Simulation summary

With LC-ωPBE-D3(BJ)/SMD//B3LYP-D4, we obtain for the aqueous cleavage of the Zr-O bond of Zr(OH)3-OSi(OH)3 (a cluster model of a silicate of Zr) by acid hydrolysis with H3O⁺ (explicit solvation by 3 extra waters, 1 molar etchant, hydrolytic mechanism) (remark: this method missed its lab check; the change with temperature is unreliable; the metal has fewer neighbors than in many solids, so may react far more easily than its film; the metal may hold too few waters; ωB97M-V's barriers on metals are below measured ones; forms with a further bridge, which can be much lower, were left out) a log10 of the Eyring rate per bond in s⁻¹ (80 °C, 1 mol/L of etchant) of 3.8 and a log10 of the Eyring rate per bond in s⁻¹ (160 °C, 1 mol/L of etchant) of 5.3.
Calculations on the reaction BuSH → SBu* + H* (by S-H scission, with the H going to the surface's O; BuSH = butanethiol) on (2×1)-O/Mo(110) with 1/2 ML of O at 3-fold sites (10 Pa gas pressure, 1.12 nm² cell) with transition-state theory on rev-vdW-DF2//r2SCAN+rVV10 (remark: this method missed its lab check on sticking probabilities) yield a log10 of the rate constant of the reaction from the adsorbed state in s⁻¹ (250 °C) of 11.1.
Calculations on the gas-phase dissociative ionization e⁻ + GaMe(NH2)2 → GaMe(NH2)⁺ + NH2 + 2 e⁻ with r2SCAN-D4//ωB97X-D3(BJ) (remark: not checked against measurements) yield a thermochemical threshold energy at 0 K of 10.02 eV.
With DFT-HSE06, we obtain for N on O's site in amorphous InGaZnO4 of low density (4.75 g/cm³) (at an O site originally bonded to Ga at 1.82 Å, In at 2.06 Å, In at 2.11 Å) (remark: a learned potential made the glass; not checked against measurements, and a related check on crystals missed; one site in one model) a transition level above valence band (+1/-1) of 2.05 eV.
With DFT-r2SCAN, we obtain for one Cl atom replacing one O atom in amorphous In-Ga oxide (In:Ga atomic ratio 1:2) (charge -1, as a chloride ion, with two electrons trapped near it, with Cl bonded to Ga at 2.25 Å, Ga at 2.52 Å) (remark: a learned potential made the glass) a highest harmonic wavenumber of the defect's atoms, with the host held of 295 cm-1 and a Bader charge of that Cl of -0.65 e.
Calculations on gaseous Ti(SiMe3)4 with PBE0-D3(BJ) yield a dipole moment of 3.60 D, a HOMO energy of -5.29 eV, a computed HOMO-LUMO gap of 3.48 eV, a zero-point energy of 1163.2 kJ/mol, a standard entropy at 298 K of 853 J/(mol K) and a harmonic wavenumber of the strongest infrared band of 851 cm-1.
With scalar-relativistic MP2, we obtain for a free pair of neutral chlorine and copper atoms (lowest potential curve found, separated-atom asymptote set to zero) (remark: not checked against measurements) an interaction energy (0.2 Å apart) of 9322.1 eV, an interaction energy (0.25 Å apart) of 5813.6 eV, an interaction energy (0.3 Å apart) of 3761.6 eV, an interaction energy (0.35 Å apart) of 2519.4 eV, an interaction energy (0.4 Å apart) of 1756.9 eV and an interaction energy (0.45 Å apart) of 1273.7 eV.
With DFT-r2SCAN, we obtain for B on Si's site next to Sb on Si's site in diamond cubic Si in Fd-3m (charge 0, C3v symmetry, atom: the defect's B, with 3 Si and 1 Sb as neighbours) a single-atom (Einstein) wavenumber (stiffest axis, with all other atoms held) of 584 cm-1, a single-atom (Einstein) wavenumber (middle axis, with all other atoms held) of 584 cm-1 and a single-atom (Einstein) wavenumber (softest axis, with all other atoms held) of 502 cm-1.
Calculations on an O atom (bonded to 1 In and 2 Ga at 1.86 to 2.05 Å) in amorphous indium gallium zinc oxide with an atomic ratio of In:Ga:Zn = 1:3:2 (melt-quench model no. 5, without defects) with LAK on r2SCAN geometries (remark: such values missed their lab check; a learned potential made the glass) yield a quadrupole coupling C_Q of ¹⁷O of 4.42 MHz.
Calculations on a nearest-neighbor v_Mg–H_i pair in MgO (magnesium oxide) (charge 0, spin 1/2, about C4v symmetry, nucleus: Mg with 6 O at 2.01 to 2.23 Å, 2.23 Å from the atom with the most spin) with DFT-HSE06 (remark: HSE06, which gave the structure, may spread the hole too far; the isotropic part lacks core polarization) yield an isotropic ²⁵Mg hyperfine coupling a of 5.64 MHz and an axial ²⁵Mg hyperfine coupling b (A∥ = a + 2b) of -0.81 MHz.
Calculations on an O atom (neighbours Zn at 1.99 Å (which has 5 O), In at 2.01 Å (4 O), In at 2.07 Å (5 O); 2.66 Å from the defect) at an O vacancy holding one H (charge +1; as H on metal; the missing O was bonded to 2 In and 1 Ga; nearest metals Ga at 1.6 Å, In at 2.1 Å, In at 2.9 Å, In at 3.1 Å and Ga at 3.2 Å) in amorphous indium gallium zinc oxide with an atomic ratio of In:Ga:Zn = 4:2:3 with LAK on r2SCAN geometries (remark: such values missed their lab check; a learned potential made the glass; the sign means little, as η is near 1) yield a quadrupole coupling C_Q of ¹⁷O of 5.12 MHz and a field-gradient asymmetry η of 0.88.
With detailed balance with unit sticking on rev-vdW-DF2, we obtain for SiH3OC(CH3)(CHC(CH3)(O)) on a PtSi(011) surface with an outermost Si layer (Miller indices for b < a < c) (remark: this method missed its lab check on binding energies; a lower, chelated state may have been missed) a log10 of the desorption rate constant in s⁻¹ (200 °C) of -7.3, a log10 of the desorption rate constant in s⁻¹ (300 °C) of -2.7 and a log10 of the desorption rate constant in s⁻¹ (400 °C) of 0.5.
Calculations on gaseous Ru(NH3) (name: ammineruthenium) with ωB97M-V//ωB97X-D3(BJ) (remark: not checked against measurements; a ground state's spin is unsure) yield a vertical ionization energy of 5.50 eV, an adiabatic ionization energy of 5.41 eV, a vertical electron affinity of 0.46 eV and an adiabatic electron affinity (the anion is in loosely held pieces) of 0.76 eV.
With scalar-relativistic r2SCAN, we obtain for a free pair of neutral yttrium and tin atoms (lowest-energy state found, separate α and β spatial orbitals) an expectation value of S² (0.3 Å apart) of 8.75, an expectation value of S² (0.35 Å apart) of 8.76, an expectation value of S² (0.4 Å apart) of 3.75, an expectation value of S² (0.45 Å apart) of 3.76, an expectation value of S² (0.5 Å apart) of 8.77 and an expectation value of S² (0.6 Å apart) of 3.77.
With r2SCAN+rVV10, we obtain for anatase-type TiO2 with 2 substitutional N and 1 vacancy, all on the O sublattice, per 16-formula-unit cell (Pm-symmetry configuration, lowest in energy of those found, stress σ = 0) (remark: not checked against measurements) a mean bond length of Ti of 1.937 Å, a shortest bond of Ti of 1.802 Å, an effective coordination number of Ti of 5.7, a largest displacement of Ti from its ideal site of 0.25 Å, a largest displacement of O from its ideal site of 1.80 Å and a largest displacement of N from its ideal site of 0.24 Å.
Calculations on dissociative electron attachment to gas-phase Sn(OH)4 forming OH⁻ and Sn(OH)3 with CCSD(T)//ωB97X-D3(BJ) (remark: not checked against measurements) yield a thermochemical threshold energy at 0 K of 2.11 eV.
Calculations on (Ca, Ta) co-doped monoclinic ZrO2 (P21/c) with 3.12% Ca and 6.25% Ta on the cation sites (zero external stress, random alloy modelled by one Zr29Ta2CaO64 SQS) with DFT-HSE06 (remark: not checked against measurements) yield a mean optical permittivity of 4.52.
With DFT-r2SCAN, we obtain for an O atom (bonded to 2 In and 1 Ga; 3.79 Å from the defect) at an O vacancy (charge +2; the missing O was bonded to 3 In and 1 Ga; nearest metals In at 2.2 Å, Ga at 2.3 Å, In at 2.5 Å, In at 2.6 Å and Ga at 3.8 Å) in amorphous indium gallium oxide with an atomic In:Ga ratio of 1:1 (remark: such values missed their lab check; a learned potential made the glass) a quadrupole coupling C_Q of ¹⁷O of 4.66 MHz and a field-gradient asymmetry η of 0.46.
With r2SCAN+rVV10, we obtain for one CO molecule in low-density SiO2 glass (energetically preferred site in one glass model, centered 3.28 Å from the nearest atom of the unperturbed network, closest approach C–O at 3.23 Å, guest at rest) (remark: the glass is a bond-switching model) a Bader charge of the molecule of 0.00 e, a bond length in the molecule of 1.136 Å, a largest displacement of an atom of the glass of 0.02 Å and a strain energy of the glass of 0.00 eV.
Calculations on Zr_B in zinc-blende BN with DD-RSH-CAM yield a distance from the Zr atom to its nearest neighbour, N (charge +1) of 1.89 Å, a displacement of the Zr atom from the lattice site (charge +1) of 0.04 Å, a distance from the Zr atom to its nearest neighbour, N (charge 0) of 1.88 Å and a displacement of the Zr atom from the lattice site (charge 0) of 0.17 Å.
Calculations on (3-dimethylaminopropyl)dimethylindium adsorbed on hydroxylated α-Al2O3(0001), with 15.3 bridging OH per nm² (coverage 0.73 per nm², intact) with ωB97M-V//r2SCAN+rVV10 (remark: not checked against measurements) yield an adsorption energy (negative if bound) of -0.87 eV.
With r2SCAN on HSE06 geometries, we obtain for a nearest-neighbor P_Si–v_N pair in β-Si3N4 (charge -3, spin 1/2, on the N site with 3 Si at a mean 1.74 Å, about Cs symmetry, nucleus: Si with 3 N at 1.75 to 1.77 Å and 1 P at 2.16 Å, 2.16 Å from the atom with the most spin, mean of 2 alike) (remark: its atoms moved far from the named sites; the isotropic part lacks core polarization) an isotropic ²⁹Si hyperfine coupling a of 1.95 MHz and an axial ²⁹Si hyperfine coupling b (A∥ = a + 2b) of -4.37 MHz.
Calculations on a Ga atom (bonded to 5 O at 1.86 to 2.00 Å) in amorphous In-Ga-Zn oxide (In:Ga:Zn = 1:2:1) (defect-free, quenched sample 3) with LAK on r2SCAN geometries (remark: such values missed their lab check; a learned potential made the glass) yield a quadrupole coupling C_Q of ⁷¹Ga of 14.1 MHz.
Calculations on the gas-phase dissociation ScCl3(CO) → ScCl3 + CO with r2SCAN-D4//ωB97X-D3(BJ) (remark: not checked against measurements) yield a bond dissociation energy at 0 K of 0.71 eV.